First-principles data

hydroxylated α-Al₂O₃(0001) substrate with 5.1 × 10¹⁴ terminal and 5.1 × 10¹⁴ bridging OH groups per cm², Si atom (in C3H9Si; bonded to 3 C, and to O of the surface) of the adsorbed product of the step O-H* + SiMe3(NMe2) → O-SiMe3* + HNMe2, coverage 0.73 per nm²
functional: r2SCAN+rVV10
remark: the product may have lower forms
Si-C bond length (min): 1.86 Å
maximum bond distance r_max(Si–C): 1.87 Å
adsorbate–surface Si–O bond length: 1.63 Å
height above the topmost non-hydrogen atom of the adsorbate-free surface: 1.4 Å